Compound	Case	Functional	Remark	Result
polar orthorhombic (Pca2_1) Hf0.5Zr0.5O2, Gd on 6.25% of cation sites, Ce on 3.12% of cation sites, compensating O vacancies on 1.56% of O sites	at zero stress, single quasirandom Zr15Hf14Gd2CeO63 supercell without domain walls, tensor axes: 1 long axis, 3 along P (P = 0 in fluorite)	r²SCAN+rVV10	not checked against measurements	elastic constant C11 365 GPa; elastic constant C22 379 GPa; elastic constant C33 375 GPa; elastic constant C23 127 GPa; elastic constant C13 119 GPa; elastic constant C12 147 GPa
Si-doped polar orthorhombic (Pca2_1) HfO2 with Si on 6.25% of the cation sites and uncompensated vacancies on 3.12% of the O sites	at zero stress, single quasirandom Hf30Si2O62 supercell without domain walls, tensor axes: 1 long axis, 3 along P (P = 0 in fluorite)	HSE06	not checked against measurements	elastic constant C11 333 GPa; elastic constant C22 394 GPa; elastic constant C33 380 GPa; elastic constant C23 134 GPa; elastic constant C13 93 GPa; elastic constant C12 135 GPa
polar Pca2₁ phase of HfO2 with 3.12 cat.% Ba and compensating vacancies on 1.56% of O sites	at zero stress, single quasirandom Hf31BaO63 supercell without domain walls, tensor axes: 1 long axis, 3 along P (P = 0 in fluorite)	PBEsol	not checked against measurements	elastic constant C11 369 GPa; elastic constant C22 362 GPa; elastic constant C33 365 GPa; elastic constant C23 120 GPa; elastic constant C13 111 GPa; elastic constant C12 139 GPa
Ge-substituted Pca2₁ ZrO2, 6.25% of cation sites	(001)-oriented film, ε = 0% (biaxial), one Zr30Ge2O64 special quasirandom structure, monodomain, x1 along the long cell axis, x3 along P referenced to fluorite	PBEsol	not checked against measurements	elastic constant C11 305 GPa; elastic constant C22 362 GPa; elastic constant C33 369 GPa; elastic constant C23 129 GPa; elastic constant C13 99 GPa; elastic constant C12 120 GPa
Al0.75Sc0.25N (wurtzite), Si content 6.25% of cation sites, compensating cation vacancies 2.08% of cation sites	(0001) growth plane, +3% biaxial strain, one quasi-random Al32Sc12Si3N48 simulation cell, free of domain walls	r2SCAN	not checked against measurements	elastic constant C11 287 GPa; elastic constant C12 113 GPa; elastic constant C13 112 GPa; elastic constant C33 170 GPa; elastic constant C44 117 GPa
polar Pca2₁ phase of Hf0.5Zr0.5O2 with 6.25 cat.% Ca and compensating vacancies on 3.12% of O sites	(001)-oriented film, ε = 0% (biaxial), one Hf15Zr15Ca2O62 special quasirandom structure, monodomain, x1 along the long cell axis, x3 along P referenced to fluorite	PBEsol	not checked against measurements	elastic constant C11 344 GPa; elastic constant C22 357 GPa; elastic constant C33 362 GPa; elastic constant C23 125 GPa; elastic constant C13 116 GPa; elastic constant C12 142 GPa
polar orthorhombic ZrO2 (space group Pca2_1) with 12.5% of the cations replaced by In and 12.5% by Ta	at zero stress, single quasirandom Zr24In4Ta4O64 supercell without domain walls, tensor axes: 1 long axis, 3 along P (P = 0 in fluorite)	LDA	not checked against measurements	elastic constant C11 362 GPa; elastic constant C22 379 GPa; elastic constant C33 358 GPa; elastic constant C23 131 GPa; elastic constant C13 112 GPa; elastic constant C12 152 GPa
Er-doped wurtzite GaN with Er on 4.17% of cation sites	zero stress, one Ga46Er2N48 special quasirandom structure (SQS), single-domain	HSE06	not checked against measurements	elastic constant C11 347 GPa; elastic constant C12 132 GPa; elastic constant C13 103 GPa; elastic constant C33 368 GPa; elastic constant C44 94 GPa
Sr-doped wurtzite ZnO with Sr on 8.33% of cation sites	zero stress, one Zn44Sr4O48 special quasirandom structure (SQS), single-domain	r²SCAN+rVV10	not checked against measurements	elastic constant C11 189 GPa; elastic constant C12 123 GPa; elastic constant C13 111 GPa; elastic constant C33 192 GPa; elastic constant C44 33 GPa
Ce-substituted Pca2₁ HfO2, 6.25% of cation sites	at zero stress, single quasirandom Hf30Ce2O64 supercell without domain walls, tensor axes: 1 long axis, 3 along P (P = 0 in fluorite)	LDA	not checked against measurements	elastic constant C11 414 GPa; elastic constant C22 409 GPa; elastic constant C33 393 GPa; elastic constant C23 143 GPa; elastic constant C13 136 GPa; elastic constant C12 171 GPa
polar Pca2₁ phase of Hf0.5Zr0.5O2 with 18.8 cat.% Y and compensating vacancies on 4.69% of O sites	at zero stress, single quasirandom Hf13Zr13Y6O61 supercell without domain walls, tensor axes: 1 long axis, 3 along P (P = 0 in fluorite)	r²SCAN+rVV10	not checked against measurements; the polar phase is strongly distorted; a more distorted form of the stress-free polar phase is lower	elastic constant C11 344 GPa; elastic constant C22 381 GPa; elastic constant C33 369 GPa; elastic constant C23 127 GPa; elastic constant C13 107 GPa; elastic constant C12 137 GPa
polar Pca2₁ HfO2 with cation-site Nb and anion-site N fractions of 3.12% and 1.56% respectively	at zero stress, single quasirandom Hf31NbO63N supercell without domain walls, tensor axes: 1 long axis, 3 along P (P = 0 in fluorite)	LDA	not checked against measurements	elastic constant C11 430 GPa; elastic constant C22 419 GPa; elastic constant C33 407 GPa; elastic constant C23 142 GPa; elastic constant C13 135 GPa; elastic constant C12 171 GPa
polar Pca2₁ phase of HfO2 with 6.25 cat.% B and compensating vacancies on 1.56% of O sites	at zero stress, single quasirandom Hf30B2O63 supercell without domain walls, tensor axes: 1 long axis, 3 along P (P = 0 in fluorite)	HSE06	not checked against measurements	elastic constant C11 323 GPa; elastic constant C22 373 GPa; elastic constant C33 384 GPa; elastic constant C23 120 GPa; elastic constant C13 98 GPa; elastic constant C12 119 GPa
wurtzite AlN with Mg on 16.7% of the cation sites and Hf on 16.7% of the cation sites	(0001) film at -3% biaxial strain, one quasi-random Al32Mg8Hf8N48 cell, single domain	r²SCAN+rVV10	not checked against measurements	elastic constant C11 344 GPa; elastic constant C12 164 GPa; elastic constant C13 124 GPa; elastic constant C33 311 GPa; elastic constant C44 80 GPa
polar orthorhombic (Pca21) HfO2 with Ce on 6.25% of the cation sites, with the dopants filling adjacent cation planes in turn, normal to the polar phase's b axis	stress-free, Hf30Ce2O64 cell, single domain, axis 1 the long one and 3 along the polarization as counted from fluorite	r²SCAN+rVV10	not checked against measurements	elastic constant C11 396 GPa; elastic constant C22 407 GPa; elastic constant C33 392 GPa; elastic constant C23 134 GPa; elastic constant C13 119 GPa; elastic constant C12 157 GPa
polar orthorhombic (Pca21) Hf0.5Zr0.5O2 with Lu on 3.12% of the cation sites and Ta on 3.12% of the cation sites	stress-free, one quasi-random Hf15Zr15LuTaO64 cell, single domain, axis 1 the long one and 3 along the polarization as counted from fluorite	LDA	not checked against measurements	elastic constant C11 412 GPa; elastic constant C22 404 GPa; elastic constant C33 384 GPa; elastic constant C23 136 GPa; elastic constant C13 131 GPa; elastic constant C12 168 GPa